Calculated properties

InAlZnS$_{2}$Te$_{2}$ (#5); DFT (LDA) (remark: doubtful); electron effective mass: 0.16 m_e
In$_{2}$YRbI$_{6}$ (#146); r²SCAN+rVV10 (remark: doubtful); electron effective mass: 1.75 m_e
BiAg$_{6}$PS$_{6}$ (#146); DFT-PBEsol; electron effective mass: 0.41 m_e
Ni2In-type barium fluoride, pressurized to 4 GPa; DFT-r2SCAN; electron effective mass: 0.58 m_e
N (P63/mmc), +2% biaxial strain in the (0001) plane; TASK (remark: doubtful: the differences between the cells may be largely numerical noise or rounding); electron effective mass: 2.48 m_e
beta′-molybdenum(VI) oxide (#14), pressurized to 4.5 GPa; DFT-r2SCAN (remark: doubtful); electron effective mass: 0.64 m_e
K2CP2 (C2/m); optB88-vdW (remark: doubtful); electron effective mass: 1.18 m_e
W4Te3Se5 (Cm); rev-vdW-DF2 (remark: doubtful); electron effective mass: 0.48 m_e
ilmenite-type calcium stannate, (0001) in-plane biaxial strain of -4.5%, no out-of-plane cell relaxation; TASK; electron effective mass: 0.49 m_e
B$_{2}$Al$_{3}$P$_{5}$ (#160); DFT-PBEsol; electron effective mass: 0.35 m_e
CsClF$_{6}$ (#148); DFT-PBEsol (remark: doubtful); electron effective mass: 2.91 m_e
wurtzite LiBr (P63mc), at 1.5 GPa; optB88-vdW; electron effective mass: 0.39 m_e
C$_{18}$H$_{10}$Cl$_{2}$O$_{2}$S$_{2}$ (#2), -3.6% uniaxial deformation along [100]; HISS (remark: doubtful); electron effective mass: 6.37 m_e
ordered GaSe$_{0.5}$S$_{0.5}$ (#160), biaxially strained by -1% in the (0001) plane; r²SCAN+D4; electron effective mass: 0.41 m_e
scheelite-type strontium tungstate; vdW-DF; electron effective mass: 2.60 m_e
C$_{10}$H$_{34}$N$_{4}$Na$_{2}$O$_{22}$P$_{4}$ (#2); rVV10 (remark: doubtful: the cell isn't fully relaxed); electron effective mass: 4.70 m_e
HfH2Se2 (C2/m); TASK (remark: doubtful); electron effective mass: 0.55 m_e
BeAg2GeS4 (I-42m); DFT (LDA); electron effective mass: 0.16 m_e
PbTiSr$_{2}$O$_{6}$ (#148); DFT-HSE06; electron effective mass: 0.45 m_e
BaSr2MgTe4 (Imma); DFT-PBEsol; electron effective mass: 0.17 m_e
BiLiSr (#187); MS-PBEl; electron effective mass: 0.55 m_e
YGaN2 (P-3m1); DFT-r2SCAN; electron effective mass: 0.28 m_e
TiAu$_{2}$F$_{6}$ (#162); DFT-r2SCAN; electron effective mass: 0.83 m_e
Cu$_{2}$SrO$_{2}$ (#141), +2.25% uniaxial deformation along [110]; DFT (LDA) (remark: doubtful: the differences between the cells may be largely numerical noise or rounding); electron effective mass: 1.17 m_e